Calculated properties

When PtAgCuAl in Pmmm ((001) biaxial strain, ε = +0.8%) is calculated with SCAN, the density of states N(E) averaged over approximately E_F ± 0.2 eV is 0.338 states/eV per atom and the avg. Fermi velocity v_F is 7.730 10⁵ m/s.
We ran PBEsol on LaAg2Zn in C2/c and found that its density of states N(E) averaged over approximately E_F ± 0.2 eV is 0.494 states/eV per atom.
We ran vdW-DF3-opt2 on Zr6GaSi in P-6m2 and found that its density of states N(E) averaged over approximately E_F ± 0.2 eV is 0.654 states/eV per atom.
When VAsSiO in Pmma is calculated with PBEsol, the density of states N(E) averaged over approximately E_F ± 0.2 eV is 0.501 states/eV per atom, the spin polarisation in the vicinity of the Fermi level is 25.17 % and the largest atomic spin magnetic moment is 1.278 μ_B.
When CuCo5 in Cmmm ((100) biaxial strain, ε = +2.25%) is calculated with LDA, the density of states N(E) averaged over approximately E_F ± 0.2 eV is 1.160 states/eV per atom, the spin polarisation in the vicinity of the Fermi level is -69.79 % and the largest atomic spin magnetic moment is 1.624 μ_B.
When La2NiAl4Ge2 in I4/mmm ((100) biaxial strain, ε = +2.4%) is calculated with BLYP, the density of states N(E) averaged over approximately E_F ± 0.2 eV is 0.571 states/eV per atom.
When V2Ni7 in C2/m is calculated with PBEsol (remark: doubtful: it relaxed to a cell whose proportions differ from the given one's by over 8%), the density of states N(E) averaged over approximately E_F ± 0.2 eV is 1.002 states/eV per atom.
We ran PBEsol on Zr3Pt2Si4 in C2/m (+1.5% biaxial strain in the (010) plane, other dimensions held) and found that its density of states N(E) averaged over approximately E_F ± 0.2 eV is 0.303 states/eV per atom, its E_strained − E_unstrained is 8.476 meV/atom and its mean in-plane normal stress in the tension-positive convention is 5.297 GPa.
We ran r²SCAN on TiNbMn4 in F-43m (remark: doubtful) and found that its density of states N(E) averaged over approximately E_F ± 0.2 eV is 0.508 states/eV per atom, its spin polarisation in the vicinity of the Fermi level is 45.82 % and its largest atomic spin magnetic moment is 1.956 μ_B.
When KMn2S2 in I4/mmm is calculated with PBEsol+SOC (remark: doubtful), the density of states N(E) averaged over approximately E_F ± 0.2 eV is 0.688 states/eV per atom.
We ran r2SCAN+D3(BJ) on NiAs-type aluminium arsenide ((0001) biaxial strain, ε = +2%) and found that its density of states N(E) averaged over approximately E_F ± 0.2 eV is 0.117 states/eV per atom, its E_strained − E_unstrained is 8.363 meV/atom and its mean in-plane normal stress in the tension-positive convention is 3.822 GPa.
When Nb2PtNiCu2Al2 in P-4m2 is calculated with r²SCAN, the density of states N(E) averaged over approximately E_F ± 0.2 eV is 0.494 states/eV per atom, the Hill-averaged shear modulus G_H is 44.89 GPa, the Hill Young's modulus E_H is 124.7 GPa, the elastic stiffness constant C11 is 265.6 GPa, the elastic stiffness constant C12 is 117.1 GPa and the elastic stiffness constant C13 is 175.2 GPa.